Calculations on B2 TiNi with r2SCAN meta-GGA yield a bulk modulus B of 172 GPa. Experimentally, it has a bulk modulus of 140 GPa (B2). Calculations on hexagonal W4GaAlC2 (P-6m2) (uniaxial [0001] strain of -0.5%) with GGA-PBEsol yield a lattice parameter a of 3.010 Å, a c lattice constant of 13.34 Å, a D_calc of 13.58 g/cm^3, an avg. NN distance rNN of 2.273 Å, a minimum first-shell coordination distance d_min of W of 2.113 Å and a distance from tungsten to the furthest atom in its first coordination sphere of 2.114 Å. Calculations on orthorhombic GaBAsSb (Pmm2) (uniaxial [100] strain of +3%) with GGA-PBE yield a lattice parameter a of 3.950 Å, a unit-cell edge length b of 3.881 Å, a c lattice constant of 5.607 Å, a D_calc of 5.356 g/cm^3, an avg. NN distance rNN of 2.331 Å and a minimum first-shell coordination distance d_min of As of 2.275 Å. With r²SCAN+rVV10, we obtain for Ba2LaNbO6 (C2/m) a Debye temperature from elastic constants of 347.4 K. Calculations on tetragonal Sr2TiBiO6 (P4/mmm) with SevenNet-0 (machine-learned potential) yield a C44 of 54.00 GPa, a polycrystalline Poisson's ratio ν (Hill average) of 0.264, a polycrystalline longitudinal sound velocity of 5.995 km s⁻¹, a transverse elastic wave velocity in the polycrystal of 3.395 km s⁻¹ and a Debye temperature from elastic constants of 461.2 K. Calculations on hexagonal InCuSc2O4 (P-6m2) (same cell size and shape as InCuGa2O4) with MACE-MPA-0 (machine-learned potential) yield a C44 of 34.19 GPa and a polycrystalline Poisson's ratio ν (Hill average) of 0.352. Calculations on TiVSi4 (F222) (-3.6% biaxial strain in the (100) plane) with PET-OMat-S (machine-learned potential) yield an energy relative to the unstrained structure of 47.69 meV atom⁻¹ and an average in-plane stress (tensile positive) of -16.92 GPa. With MACE-MPA-0 (machine-learned potential), we obtain for monoclinic ScInO2Se (P2/m) a bulk modulus B of 75 GPa. With GFN1-xTB (tight binding), we obtain for cubic Ge5C3 (P-43m) a V/N of 15 Å^3/atom. With SevenNet-l3i5 (machine-learned potential), we obtain for orthorhombic CrMn2GaN (Pmm2) a formation energy of -0.4 eV per atom. With GGA-PBE, we obtain for hexagonal CsTiCl3 (P63/mmc) (-0.5% biaxial strain parallel to (0001)) a density of electronic states g(E) within roughly 0.2 eV on either side of the Fermi level of 0.521 states/eV per atom, a spin polarisation near the Fermi level of 87.27 %, an energy relative to the unstrained structure of 0.303 meV atom⁻¹ and an average in-plane stress (tensile positive) of -0.143 GPa. Calculations on orthorhombic ZnSnN2 (Pna21) with GGA-PBE yield a formation energy of 0.1 eV per atom.